Calculated properties

Formula  System  Functional  Remark  Solute segregation energy, referenced to a substitutional site in bulk WSi2 (negative values favour segregation) [eV]
Ni occupying W sites at the (211) twin boundary of C11b WSi2  segregation site: most open W, boundary area per solute atom = 0.85 nm²  r2SCAN  not checked against measurements  -0.43